Computed values

A Br atom (bonded to 3 Rh of the surface; one of 3 alike) of reacted SiBr4 (split into BrSi (on Rh) and 3 × Br (on Rh)) on clean Rh(111) (θ = 1.01 nm⁻²) was studied in r²SCAN+rVV10 (remark: other products may be lower), where its closest Br–Rh contact distance to the surface equals 2.54 Å, its d_max(Br–Rh_surf) equals 2.57 Å and its height h above the top non-H atom of the adsorbate-free slab equals 2.1 Å. initially bare anatase TiO2(101), after adsorbing 3.4 HCl per nm² (1.16 nm² cell) was studied in r²SCAN+rVV10, where its back-bond scission count per cell equals 0.0. Within HSE06, the silver interstitial (Ag_i) in monoclinic hafnium dioxide (M_tot = 0 μ_B at q = +1, M_tot = 1 μ_B at q = 0) (remark: one charge is never the lowest (negative U); such values missed their lab check) is found to have a relaxation energy in charge state +1, from the equilibrium geometry of charge state 0 of 1.08 eV, a S (q = +1, from the q = 0 geometry) of 29, an effective phonon energy ħΩ in charge state +1, along the +1/0 configuration coordinate of 31 meV and an effective phonon energy ħΩ in charge state 0, along the +1/0 configuration coordinate of 29 meV. the aqueous cleavage of the Ga-O bond of Ga(OH)2(H2O)-OGa(OH)2(H2O) (a cluster model of Ga2O3) by oxalic acid (3 additional explicit water molecules, 1 M etchant, pathway in which the metal first binds the incoming group) was studied in ωB97M-V/C-PCM//B3LYP-D4 (remark: this method missed its lab check; the metal has fewer neighbors than in many solids, so may react far more easily than its film; the metal may hold too few waters; ωB97M-V's barriers on metals are below measured ones; forms with a further bridge, which can be much lower, were left out), where its Gibbs free energy barrier at 25 °C (largest rise from the reactants or any preceding minimum) equals 63.7 kJ mol⁻¹ and its per-bond log10 TST rate (rate in s⁻¹) for 1 M etchant at T = 25 °C equals 1.6. A complex of an aluminum substitutional on zinc and an oxygen interstitial (Al_Zn–O_i) in InGaZnO4 (indium gallium zinc oxide) (P2/m, monoclinic) (Ga and Zn ordered in rows, charge 0, spin 1/2, about C1 symmetry, nucleus: Ga with 4 O at 1.82 to 1.91 Å, 3.43 Å from the atom with the most spin) was studied in PBEsol on HSE06 geometries (remark: this charge is never the stable one; the isotropic part lacks core polarization), where its A_iso(⁶⁹Ga) equals -31.9 MHz and its b(⁶⁹Ga) (axial hf term, A∥ = a + 2b) equals 3.64 MHz. the gas-phase reaction Ti2I8 → 2 TiI4 was studied in CCSD(T)//PBE0-D3(BJ) (remark: not checked against measurements), where its dissociation enthalpy (T = 298 K) equals 22.5 kJ mol⁻¹. A zinc substitutional on hafnium (Zn_Hf) in HfZrO4 (hafnium zirconate) (Pc, monoclinic) (polar orthorhombic phase, Hf and Zr in alternate (001) planes, charge -2, atom: Zr with 7 O at 1.98 to 2.27 Å, 3.5 Å from the defect) was studied in r²SCAN ΔSCF (remark: such values missed their lab check, which had only other elements), where its Zr 3d core-level binding energy shift from the defect-free crystal equals -0.46 eV, its Zr 3d BE shift due to initial-state effects, relative to the perfect lattice equals -0.45 eV and its final-state relaxation contribution to the Zr 3d BE shift from the perfect-lattice value equals -0.01 eV. Within r²SCAN-D4/SMD//B3LYP-D4 with no outer waters, the aqueous ligand substitution [As(OH)3] + C2H5NO2 → [As(C2H4NO2)(OH)2] + H2O (ligand, in any protonation state: glycinate) (remark: not checked against measurements, and ωB97M-V/SMD's mean absolute error on binding constants is 8.1 log units) is found to have a decadic logarithm of K_eq at 25 °C of -6.4. SiH3Br_ads on molybdenum (111) was studied in optB88-vdW//rev-vdW-DF2 (remark: the same calculation in rev-vdW-DF2 missed its lab check), where its adsorption energy (negative values indicate binding) equals -2.01 eV and its E_f [SiH4(g)/HBr(g)/H2(g) reference] equals -2.77 eV. Within LC-ωPBE-D3(BJ)/SMD//B3LYP-D4, the aqueous cleavage of the Si-N bond of Si(NH2)3-N(CH3)SiH3 (a cluster model of SiCN) by F⁻ (3 further explicit waters, etchant at 1 mol/L, associative path) (remark: this method missed its lab check; ωB97M-V's Si-N barriers are far below those from measured etch rates) is found to have a Gibbs free energy barrier at 25 °C (largest rise from the reactants or any preceding minimum) of 82.2 kJ mol⁻¹ and a per-bond log10 TST rate (rate in s⁻¹) for 1 M etchant at T = 25 °C of -1.6. Within ωB97M-V//ωB97X-D3(BJ), the gas-phase dissociative electron attachment e⁻ + SiPh(OMe) → SiPh⁻ + OCH3 (remark: not checked against measurements) is found to have a 0 K thermochemical threshold energy of 3.59 eV. gaseous SiH2=NH (name: silanimine) was studied in r²SCAN-D4//ωB97X-D3(BJ) (remark: not checked against measurements), where its vertical electron detachment energy of the anion equals 1.24 eV.